Simulation summary

clean MgO(100) surface, surface Mg atom (bonded to 5 O; 2.2 Å below the adsorbate-free surface's top heavy atom) beside intact adsorbed SiCl4, θ = 0.71 nm⁻² | HSE06 ΔSCF on r2SCAN+rVV10 geometries (remark: its lab check passed, but had no case like this; its calibration, in a metal, may not carry over; a bond of the surface opens) | Mg 2p3/2 binding energy (referenced to the vacuum level of the adsorbate-free surface, calibrated to one measured line) 53.65 eV